Calculated properties

* Ni2 S1 Se3 (space group C2/m, #12): rev-vdW-DF2 formation energy -0.34 eV per atom
* CaMg3Ge8O20 (space group Pm): r²SCAN formation energy -2.17 eV per atom
* C1 Ca4 Fe4 N3 P4 (space group I4mm, #107): r²SCAN formation energy -0.82 eV per atom
* Ca3 O1 Si1 (space group Imma, #74): r²SCAN formation energy -1.64 eV per atom
* Co2Ni8Zn (space group C2/m): N12 (remark: doubtful: it includes the strain energy of another functional's geometry) formation energy -0.05 eV per atom
* Mn2 Se3 (space group R$\bar{3}$, #148): r²SCAN (remark: doubtful: it includes the strain energy of another functional's geometry) formation energy -0.63 eV per atom
* Cd1 Se4 Zn3 (space group I$\bar{4}$2m, #121): PET-OMat-S (machine-learned potential) formation energy -0.68 eV per atom
* Ba3SrMg2Si4O14 (space group Cm): r²SCAN formation energy -3.27 eV per atom
* La2 P1 Se1 (space group C2/c, #15): r²SCAN formation energy -2.12 eV per atom
* Ag1 In1 Sr1 Zn2 (space group Imm2, #44): SevenNet-0 (machine-learned potential) formation energy -0.26 eV per atom
* Ag1 In7 (space group P$\bar{6}$m2, #187): PET-OMat-S (machine-learned potential) formation energy 0.03 eV per atom
* SnPt3S4Se4 (space group Cm): r²SCAN+D3(BJ) formation energy -0.48 eV per atom